B₄Co₁₁Ho₃ (space group P6/mmm)
functional: DFT (r2SCAN)
μ_B (excl. 4f moments): -0.03 μ_B

HfSnTa₂ (space group P2₁/m)
functional: DFT (r2SCAN)
reflectance at 450 nm: 47 %
reflectance at 550 nm: 51 %
reflectance at 633 nm: 52 %
reflectance at 650 nm: 53 %

C₁₄H₁₂ClNO₂ (space group P1̄)
functional: r2SCAN+rVV10
electron DOS effective mass: 12 m₀
conduction band effective density of states Nc at 300 K: 1e+21 cm⁻³
CB1–CB2 separation: 0.06 eV
hole effective mass mh*: 6.7 m₀
effective hole mass for density of states calculations: 8.1 m₀
300 K effective density of valence-band states NV: 5.8e+20 cm⁻³

CoFe₃Zr₂ (space group P6₃/mmc)
functional: DFT (r2SCAN)
magnetic moment: 1.21 μB per atom